Simulation summary

DFT-r2SCAN gives Ir3Ni5 in Cmmm a d(log moment)/d(log volume) of 12.5 and a bulk modulus of elasticity of 254 GPa. DFT-r2SCAN gives AlB2-type Ga2Dy a L* of 74, a redness (a*) of 1, a CIE b* of 2 and a C* of 2. DFT-r2SCAN predicts that AlAgScLa in F-43m has an average La Bader charge of 1.21 e, an average Sc Bader charge of 1.42 e, an average Ag Bader charge of -1.19 e and an average Al Bader charge of -1.44 e. r²SCAN+rVV10 predicts that C12H16CoN6O2S2 in P-1 has a formation enthalpy of -0.16 eV atom⁻¹. DFT-r2SCAN gives SnZn3Pt4Ba2 in P-4m2 a formation enthalpy of -0.72 eV atom⁻¹. DFT-r2SCAN gives Al3Ag4 in C2/m a L* of 88, a redness (a*) of 1, a CIE b* of 2 and a C* of 2. DFT-r2SCAN predicts that NbBaO2N in P4mm has an electric field gradient Vzz at N of -3.33 ×10²¹ V/m², a N quadrupolar asymmetry parameter ηQ of 0.00, an absolute value of the nuclear quadrupole coupling constant of nitrogen of 1.65 MHz and a N NQR frequency ν_NQR (highest line) of 1.23 MHz. DFT-r2SCAN predicts that ZrRhGe2 in Pbam has a L* of 75, a redness (a*) of 0.00, a CIE b* of 0.00 and a C* of 0.00. DFT-r2SCAN gives Al2AuAgSr in Imm2 a cell volume per atom of 22.1 Å3/atom. r²SCAN+rVV10 gives ZnLiCsPo2 in I-4m2 a cell volume per atom of 32.9 Å3/atom. DFT-r2SCAN predicts that MgCu4Ag in F-43m has an absorption cross section per unit volume of a small sphere in water from 400 to 700 nm of 23 μm²/μm³ and an absorption cross section per unit volume of a small sphere in water from 700 to 1350 nm of 1.5 μm²/μm³. r²SCAN+rVV10 gives C12H22Br2MgN10O6 in P-1 an elastic constant C11 of 17.5 GPa, an elastic constant C12 of 14.5 GPa, an elastic constant C13 of 5.0 GPa, an elastic constant C22 of 46.7 GPa, an elastic constant C23 of 11.3 GPa and an elastic constant C33 of 45.2 GPa. r²SCAN+rVV10 gives PuTl2Se3 in P2_1/m an average Tl Bader charge of 0.55 e, an average Pu Bader charge of 1.79 e and an average Se Bader charge of -0.96 e. DFT-r2SCAN predicts that Zn3PdSr2 in Fmmm has a Drude plasma energy ħΩ_p of 4.57 eV, a r.m.s. Fermi speed of 6.59 ×10⁵ m/s, an interconnect figure of merit ρλ of 17.0 ×10⁻¹⁶ Ω m², a min. plasma freq. of 3.49 eV, a largest intraband plasma frequency of 5.12 eV and a figure of merit ρλ along the optimal transport axis of 14.2 ×10⁻¹⁶ Ω m². DFT-r2SCAN gives In2AgMg in I4/mmm a density of states at the Fermi energy of 0.30 per eV per atom. DFT-r2SCAN gives WYN2 in Pnma an absorption cross section per unit volume of a small sphere in water from 400 to 700 nm of 8.0 μm²/μm³ and an absorption cross section per unit volume of a small sphere in water from 700 to 1350 nm of 4.6 μm²/μm³. DFT-r2SCAN gives Zn4La2GeSi3 in P-4m2 (remark: metallic, and in good metals electrons carry most of the heat) a bulk-to-shear modulus ratio of 2.01, a longitudinal sound velocity vL of 4.80 km/s, a transverse speed of sound of 2.62 km/s, a mean acoustic wave velocity of 2.93 km/s, a Debye temperature TD of 326 K and an amorphous limit of the lattice thermal conductivity of 0.78 W m-1 K-1. r²SCAN+rVV10 predicts that InCdRbBr6 in P312 has a formation enthalpy of -1.23 eV atom⁻¹. DFT-r2SCAN predicts that RuNiLaB2 in I-4m2 has a L* of 77, a redness (a*) of -1, a CIE b* of 6 and a C* of 6. r²SCAN+rVV10 gives PtSr6As2N in P2_1/c an absolute value of the nuclear quadrupole coupling constant of nitrogen of 0.686 MHz and a N NQR frequency ν_NQR (highest line) of 0.660 MHz. r²SCAN+rVV10 gives La6SeBr8 in R-3 an interband contribution to ε2 at 0.5 eV of 12, an interband contribution to ε2 at 0.75 eV of 4.5, an interband contribution to ε2 at 1 eV of 3.8, an interband contribution to ε2 at 1.25 eV of 5.8, an interband contribution to ε2 at 1.5 eV of 7.4 and an interband contribution to ε2 at 2 eV of 11. r²SCAN+rVV10 gives Np(PO4)F2 in Pmmn a cell volume per atom of 16.8 Å3/atom. DFT-r2SCAN predicts that BiGa3Pt4Sr2 in P-4m2 has a total DOS at the Fermi energy calculated with SOC of 0.38 per eV per atom. DFT-r2SCAN predicts that Ti5Co6Cu in Immm has a cell volume per atom of 12.8 Å3/atom. DFT-r2SCAN gives BiPd5Se in P4/mmm a B0 of 133 GPa. DFT-r2SCAN predicts that Zr6Ni16Ge7 in Fm-3m has an interband contribution to ε2 at 0.5 eV of 120, an interband contribution to ε2 at 0.75 eV of 57, an interband contribution to ε2 at 1 eV of 28, an interband contribution to ε2 at 1.25 eV of 23, an interband contribution to ε2 at 1.5 eV of 18 and an interband contribution to ε2 at 2 eV of 23. DFT-r2SCAN gives PtCo6Fe in C2/m a density of states at the Fermi energy of 0.81 per eV per atom. r²SCAN+SOC gives Sr6N2Po3 in I4/mmm a spin splitting of the valence band of 0.00 meV, an α (VB spin splitting) of 0.00 eV Å, a spin splitting ΔCB of 0.00 meV and a CB spin-splitting coefficient α of 0.00 eV Å. DFT-r2SCAN predicts that Nb3TaHf in Cmcm has an occupation n_5d per Hf atom of 3.0, an occupied Hf 5d band centre relative to EF of -1.58 eV, an occupation n_5d per Ta atom of 3.9, an occupied Ta 5d band centre relative to EF of -1.69 eV, an occupation n_4d per Nb atom of 4.3 and an occupied Nb 4d band centre relative to EF of -1.58 eV. DFT-r2SCAN predicts that Al4InZn3Ca2 in P-4m2 has a B0 of 63 GPa. r²SCAN shifted to the HSE06 gap+SOC predicts that CaPb4Se5 in I4/mmm has a calculated absorption onset relative to the band gap of 0.00 eV, an E_onset (direct absorption, α = 10/μm) of 1.25 eV, a direct optical absorption coefficient α at λ = 589 nm of 34 per μm and a theoretical maximum power conversion efficiency of a 0.5 μm thick solar cell from direct absorption of 15.4 %. r²SCAN+U gives MnLi5O4 in P-1 a hole mass mh at 19 degrees from [110] of 2.1 mₑ, a hole mass mh at 6 degrees from [1−10] of 5.2 mₑ and a mh* (4° from c*) of 31 mₑ.